SnTi₈ [#139], neutral antisite tin on the titanium sublattice (next to 1 Sn and 11 Ti), simulation box of 27 atoms
functional: v2-sregTM
density of states within about 0.4 eV of the Fermi level: 1.236 states/eV per atom